## Na₂RaFeV₂O₈ (C2/m, no. 12)
r2SCAN+U shifted to the HSE06 gap results
refractive index at long wavelengths: 2.01
electronic permittivity: 4.06
refractive index at 589 nm: 2.12
birefringence at long wavelengths: 0.037
birefringence at 589 nm: 0.072
onset of direct absorption at 1 per μm: 2.61 eV

## BaLaCuS₃ (Pnma, no. 62)
r2SCAN+rVV10 shifted to the HSE06 gap results
refractive index at long wavelengths: 2.37
electronic permittivity: 5.63
refractive index at 589 nm: 2.56
birefringence at long wavelengths: 0.099
birefringence at 589 nm: 0.157
onset of direct absorption at 1 per μm: 2.28 eV

## TlCeAlS₄ (P2₁/m, no. 11)
r2SCAN+rVV10 shifted to the HSE06 gap results
refractive index at long wavelengths: 2.79
electronic permittivity: 7.77
refractive index at 589 nm: 3.38
birefringence at long wavelengths: 0.224
birefringence at 589 nm: 0.375
onset of direct absorption at 1 per μm: 1.38 eV

## δ-thulium(III) sulfide
r2SCAN shifted to the HSE06 gap results
refractive index at long wavelengths: 2.44
electronic permittivity: 5.97
refractive index at 589 nm: 2.58
birefringence at long wavelengths: 0.032
birefringence at 589 nm: 0.047
onset of direct absorption at 1 per μm: 3.09 eV

## Cs₂KTbF₆ (I4/m, no. 87)
r2SCAN shifted to the HSE06 gap results
refractive index at long wavelengths: 1.47
electronic permittivity: 2.17
refractive index at 589 nm: 1.48
birefringence at long wavelengths: 0.001
birefringence at 589 nm: 0.001
Abbe number: 88

## Tc₂O₅F₄ (P2₁/c, no. 14)
r2SCAN+rVV10 shifted to the HSE06 gap results
refractive index at long wavelengths: 2.01
electronic permittivity: 4.03
refractive index at 589 nm: 2.08
birefringence at long wavelengths: 0.262
birefringence at 589 nm: 0.300
Abbe number: 18

## Ba2SrRhO6 (Fm-3m)
r2SCAN shifted to the HSE06 gap results
refractive index at long wavelengths: 2.56
electronic permittivity: 6.56
refractive index at 589 nm: 3.05
onset of direct absorption at 1 per μm: 1.76 eV
theoretical onset above band gap: 0.54 eV
onset of direct absorption at 10 per μm: 1.86 eV

## RuAsP (Pmn2₁, no. 31)
r2SCAN shifted to the HSE06 gap results
refractive index at long wavelengths: 4.07
electronic permittivity: 16.6
refractive index at 589 nm: 4.96
birefringence at long wavelengths: 0.461
birefringence at 589 nm: 0.817
onset of direct absorption at 1 per μm: 1.55 eV